We ran r²SCAN on 3C-SiC (F-43m) with Cd on 1.56% of the Si sites (7.6×10²⁰ cm⁻³) (periodic array of neutral dopants, at the undoped r2SCAN lattice, no spin-orbit coupling) (remark: not checked against measurements; the valence band edge is ill-defined) and found that its theoretical mean energy of the second-lowest minority-spin impurity band in the gap above the valence band edge is 0.72 eV, its theoretical second-lowest minority-spin in-gap impurity band bottom relative to the VBM is 0.62 eV, its theoretical top of the second-lowest minority-spin impurity band in the band gap, measured from the valence-band maximum is 0.82 eV, its occupancy of the second-lowest minority-spin band of impurity states in the forbidden gap is 4 %, its localization on Cd of the next-to-lowest minority-spin impurity band in the gap is 18 % and its fraction of the second-lowest minority-spin in-gap impurity band localized on the neighbors of Cd is 38 %.